Calculated properties

aqueous conversion of [MoO(C2H6O7P2)(OH)(H2O)2] (distorted octahedral, doublet, ligand bound by 2 phosphoryl O, protonated at alcohol O and phosphoryl O ×2) to [MoO(C2H6O7P2)(OH)(H2O)] (trigonal bipyramidal, doublet, ligand bound by 2 phosphoryl O, protonated at alcohol O and phosphoryl O ×2), balanced by liquid water; ligand, in any protonation state: 1-hydroxyethane-1,1-diphosphonate / PBE0-D3(BJ)/SMD//B3LYP-D4 with no outer waters (remark: not checked against measurements) / standard Gibbs energy change at 25 °C: -16.6 kJ/mol
aqueous conversion of [Zr(C3H3O4)(OH)(H2O)4]²⁺ (pentagonal bipyramidal, singlet, ligand bound by 2 carboxyl O, protonated at carboxyl O) to [Zr(C3H3O4)(OH)(H2O)5]²⁺ (capped octahedral, singlet, ligand bound by 1 carboxyl O, protonated at carboxyl O), balanced by liquid water; ligand, in any protonation state: malonate / ωB97M-V/SMD//B3LYP-D4 with no outer waters (remark: not checked against measurements) / standard Gibbs energy change at 25 °C: 12.5 kJ/mol
aqueous conversion of [Cu(C4H4O5)(H2O)2]⁻ (T-shaped, singlet, ligand bound by 1 carboxyl O, protonated at alcohol O) to [Cu(C4H4O5)(H2O)]⁻ (T-shaped, singlet, ligand bound by 1 alcohol OH and 1 carboxyl O, protonated at coordinated alcohol O), balanced by liquid water; ligand, in any protonation state: L-malate / ωB97M-V/SMD//B3LYP-D4 with 12 explicit outer waters and a learned potential's vibrations (remark: not checked against measurements; unsure by about 10 kJ/mol) / standard Gibbs energy change at 25 °C: 10.0 kJ/mol
the aqueous conversion of [Cd(C10H12N2O8)(H2O)]²⁻ (distorted pentagonal bipyramidal, singlet, ligand bound by 2 amine N and 4 carboxyl O) to [Cd(C10H12N2O8)]²⁻ (octahedral, singlet, ligand bound by 2 amine N and 4 carboxyl O), balanced by liquid water; ligand, in any protonation state: ethylenediaminetetraacetate / PBE0-D3(BJ)/SMD//B3LYP-D4 with no outer waters (remark: not checked against measurements) / standard Gibbs energy change at 25 °C: -2.0 kJ/mol
the aqueous conversion of [WO2(H2SiO4)(H3SiO4)(OH)(H2O)]²⁻ (distorted octahedral, singlet, ligand bound by 2 O, protonated at O ×5) to [WO3(H3SiO4)2]²⁻ (trigonal bipyramidal, singlet, ligand bound by 2 O, protonated at O ×6), balanced by liquid water; ligand, in any protonation state: silicate / ωB97M-V/SMD//B3LYP-D4 with no outer waters (remark: not checked against measurements) / standard Gibbs energy change at 25 °C: -5.5 kJ/mol
aqueous conversion of [Au(C2H3O2)(OH)(H2O)2]⁺ (square planar, singlet, ligand bound by 1 carboxyl O) to [Au(C2H4O2)(OH)2(H2O)]⁺ (square planar, singlet, ligand bound by 1 carboxyl O, protonated at carboxyl O), balanced by liquid water; ligand, in any protonation state: acetate / r2SCAN-D4/SMD//B3LYP-D4 with no outer waters (remark: not checked against measurements) / standard Gibbs energy change at 25 °C: -2.0 kJ/mol
the aqueous conversion of [Ce(H2NSO3)(H2O)8]²⁺ (tricapped trigonal prismatic, doublet, ligand bound by 1 sulfuryl O) to [Ce(H2NSO3)(H2O)7]²⁺ (tricapped trigonal prismatic, doublet, ligand bound by 1 amide N and 1 sulfuryl O), balanced by liquid water; ligand, in any protonation state: sulfamate / LC-ωPBE-D3(BJ)/SMD//B3LYP-D4 with no outer waters (remark: not checked against measurements) / standard Gibbs energy change at 25 °C: 2.4 kJ/mol
aqueous conversion of [Sn(C2H3O2)2(OH)2(H2O)2] (octahedral, singlet, ligand bound by 2 carboxyl O) to [Sn(C2H3O2)2(OH)2] (octahedral, singlet, ligand bound by 4 carboxyl O), balanced by liquid water; ligand, in any protonation state: acetate / LC-ωPBE-D3(BJ)/SMD//B3LYP-D4 with no outer waters (remark: not checked against measurements) / standard Gibbs energy change at 25 °C: -8.8 kJ/mol
aqueous conversion of [Sr(NH2OH)(OH)(H2O)6]⁺ (dodecahedral, singlet, ligand bound by 1 amine N, protonated at O on N) to [Sr(NH2O)(H2O)7]⁺ (dodecahedral, singlet, ligand bound by 1 O on N), balanced by liquid water; ligand, in any protonation state: hydroxylamine / PBE0-D3(BJ)/SMD//B3LYP-D4 with no outer waters (remark: not checked against measurements) / standard Gibbs energy change at 25 °C: 8.0 kJ/mol
aqueous conversion of [Sn(C2H3O2)(OH)4(H2O)]⁻ (octahedral, singlet, ligand bound by 1 carboxyl O) to [Sn(C2H3O2)(OH)4]⁻ (octahedral, singlet, ligand bound by 2 carboxyl O), balanced by liquid water; ligand, in any protonation state: acetate / ωB97M-V/SMD//B3LYP-D4 with no outer waters (remark: not checked against measurements) / standard Gibbs energy change at 25 °C: -11.2 kJ/mol
aqueous conversion of [Fe(C3H2O4)(OH)(H2O)2]⁻ (trigonal bipyramidal, quintet, ligand bound by 2 carboxyl O) to [Fe(C3H2O4)(OH)(H2O)]⁻ (tetrahedral, quintet, ligand bound by 2 carboxyl O), balanced by liquid water; ligand, in any protonation state: malonate / ωB97M-V/SMD//B3LYP-D4 with no outer waters (remark: not checked against measurements) / standard Gibbs energy change at 25 °C: 10.3 kJ/mol
aqueous conversion of [Sn(C3H2O4)(OH)3(H2O)]⁻ (distorted octahedral, singlet, ligand bound by 2 carboxyl O) to [Sn(C3H2O4)(OH)3(H2O)2]⁻ (octahedral, singlet, ligand bound by 1 carboxyl O), balanced by liquid water; ligand, in any protonation state: malonate / LC-ωPBE-D3(BJ)/SMD//B3LYP-D4 with no outer waters (remark: not checked against measurements) / standard Gibbs energy change at 25 °C: 34.6 kJ/mol
aqueous conversion of [Ti(C4H5O6)(OH)2(H2O)2]⁺ (octahedral, singlet, ligand bound by 1 alcohol O and 1 alcohol OH, protonated at carboxyl O ×2 and coordinated alcohol O) to [Ti(C4H5O6)(OH)2(H2O)3]⁺ (octahedral, singlet, ligand bound by 1 carboxyl O, protonated at alcohol O ×2 and carboxyl O), balanced by liquid water; ligand, in any protonation state: L-tartrate / ωB97M-V/SMD//B3LYP-D4 with 12 explicit outer waters and a learned potential's vibrations (remark: not checked against measurements; unsure by about 10 kJ/mol) / standard Gibbs energy change at 25 °C: 6.0 kJ/mol
the aqueous conversion of [La(SO4)(OH)(H2O)6] (distorted dodecahedral, singlet, ligand bound by 1 sulfuryl O) to [La(SO4)(OH)(H2O)4] (octahedral, singlet, ligand bound by 1 sulfuryl O), balanced by liquid water; ligand, in any protonation state: sulfate / LC-ωPBE-D3(BJ)/SMD//B3LYP-D4 with no outer waters (remark: not checked against measurements) / standard Gibbs energy change at 25 °C: -9.1 kJ/mol
aqueous conversion of [NiCl4(H2O)2]⁻ (octahedral, doublet) to [NiCl4(H2O)]⁻ (square pyramidal, doublet), liquid water as the balancing species / r2SCAN-D4/SMD//B3LYP-D4 with no outer waters (remark: not checked against measurements) / standard Gibbs energy change at 25 °C: 4.3 kJ/mol
aqueous conversion of [Hf(C4H5NO4)(OH)2(H2O)3] (dodecahedral, singlet, ligand bound by 1 amine N and 2 carboxyl O) to [Hf(C4H5NO4)(OH)2(H2O)] (octahedral, singlet, ligand bound by 1 amine N and 2 carboxyl O), balanced by liquid water; ligand, in any protonation state: iminodiacetate / r2SCAN-D4/SMD//B3LYP-D4 with no outer waters (remark: not checked against measurements) / standard Gibbs energy change at 25 °C: -10.6 kJ/mol